Compound  Space group  Case  Theory  Volume [A^3/atom]
Hf5O4N  R-3m  -  PBEsol  11
Al3B4N6P  Imm2  -  PBE  9
TiCoNiSi6  P3m1  at 2.5 GPa  PET-MAD-S 1.6 (machine-learned potential)  14
D03 Fe3Ni  -  pressure: 6 GPa  PBEsol  11